When the reaction Se-Se + H2 → Se-H + H-Se of one molecule with one Se-Se bond in As2Se3 in non-crystalline form (d(Se–Se) = 2.36 Å for a single typical bond, attacked Se: 1 Se, 1 As, leaving Se: 1 Se, 1 As, 108° to the bond) is calculated with r2SCAN+rVV10 (remark: barely checked against measurements; a learned potential made the glass; other bonds change too; probably about 0.2 eV too low, to judge by coupled cluster on molecules), the transition-state energy (relative to the free gas and the empty glass) is 1.50 eV and the activation barrier (from the molecule's lowest state beside the bond) is 0.95 eV. We ran r2SCAN+rVV10 on the removal of one surface atom as RuBr4(g) on initially bare Ru(10-10), after adsorbing 4.4 Br per nm² (0.92 nm² cell) (remark: not checked against measurements; an upper bound; r2SCAN+rVV10's magnetism here may be an artefact) and found that its removal energy (at the easiest site found, with any ligands taken from the surface) is 11.75 eV. When a surface Mo atom (bonded to 10 Mo, and to Cl of the adsorbate; level with the adsorbate-free surface's top heavy atom; one of 3 alike) beside intact adsorbed WOCl4 on bare Mo(110) surface (coverage = 0.89/nm2) is calculated with RPBE ΔSCF on r2SCAN+rVV10 geometries (remark: its lab check passed, but had no case like this; partly dissociated, with a bond stretched by over 18%; at best metastable, as a reacted form is lower), the core-level Mo 3d5/2 binding energy (from the Fermi level, calibrated to one measured line) is 227.77 eV and the core-level Mo 3d5/2 binding-energy shift (relative to the substrate's own line) is -0.13 eV. We ran rev-vdW-DF2 on an ordered monolayer of the thiol C11H22S (R-SH → RS* + ½ H2, R = undec-10-enyl) on bare Cu(100) (5.26 molecules per nm², 2 per cell) (remark: this kind of calculation missed its lab check; without the metal adatoms that real thiolates bind) and found that its monolayer thickness (from the uncoated surface's top atom to the molecules', not counting H) is 14.2 Å.